[r2SCAN with spin–orbit coupling] Au1 Cs1 S1 (Cmcm, no. 63), mobile holes (h⁺): maximum power factor divided by relaxation time at room temperature = 6.1 ×10¹⁰ W/(m K² s), maximum power factor divided by relaxation time at 600 K = 18 ×10¹⁰ W/(m K² s), maximum power factor divided by relaxation time at 900 K = 29 ×10¹⁰ W/(m K² s)
[HSE06 with spin–orbit coupling] Au1 Bi1 K2 (Cmcm, no. 63), mobile holes (h⁺): maximum power factor divided by relaxation time at room temperature = 20 ×10¹⁰ W/(m K² s), maximum power factor divided by relaxation time at 600 K = 39 ×10¹⁰ W/(m K² s), maximum power factor divided by relaxation time at 900 K = 50 ×10¹⁰ W/(m K² s)